Simulation summary

| Formula | Case | Theory | Remark | Result |
|---|---|---|---|---|
| reaction Ru(Me-amd)2(CO)* → Ru(Me-amd)(CO)* + Me-amd* on Ru(0001) | Me-amd: N,N'-dimethylacetamidinate | optB88-vdW//rev-vdW-DF2 | the same calculation in rev-vdW-DF2 missed its lab check | activation barrier from the adsorbed reactant 0.40 eV |
| surface reaction CH2C(O)CHC(CH)O_ads → CH2C(O)CHC(C)O_ads + H_ads on single-crystal Rh(211) | - | r²SCAN+rVV10//rev-vdW-DF2 | the same calculation in rev-vdW-DF2 missed its lab check; the slab's lower magnetic state isn't used | activation barrier from the adsorbed reactant 0.62 eV |
| surface reaction CH3NC(CH3)NC_ads → CH2NC(CH3)NC_ads + H_ads on single-crystal Ir(111) | - | r²SCAN+rVV10//rev-vdW-DF2 | the same calculation in rev-vdW-DF2 missed its lab check | activation barrier from the adsorbed reactant 0.45 eV |
| CCCHCCC* fragmentation step giving CHCCC* + C2* on an Mo(321) slab | - | RPBE//rev-vdW-DF2 | - | activation barrier from the adsorbed reactant 0.85 eV |
| the reaction AlBrCl2* → AlBrCl* + Cl* on Al/Sc-terminated Al3Sc(111) | - | optB88-vdW//rev-vdW-DF2 | the same calculation in rev-vdW-DF2 missed its lab check | activation barrier from the adsorbed reactant 0.20 eV; energy of the transition state relative to the gas-phase reactant -1.80 eV |
| decomposition of adsorbed SiIOC(CH3)(CHC(CH3)(O)) to adsorbed acetylacetonate and adsorbed SiI on the silicon-terminated (011) face of RhSi in the MnP structure (indexed with b < a < c) | acac: acetylacetonate | RPBE//rev-vdW-DF2 | - | activation barrier from the adsorbed reactant 1.06 eV |
| reaction Ti(N(CH3)2)* → Ti* + N(CH3)2* on Si-terminated C49-TiSi2(021) (axes a < c < b) | - | r²SCAN+rVV10//rev-vdW-DF2 | the same calculation in rev-vdW-DF2 missed its lab check | activation barrier from the adsorbed reactant 1.38 eV |
| elementary step CH3CH2CH2* + * → CH3CH2CH* + H* on tetragonal MoSi2(112) with Si termination | - | RPBE//rev-vdW-DF2 | the barrier may be too low, as DFT didn't follow the whole path | activation barrier from the adsorbed reactant 1.62 eV |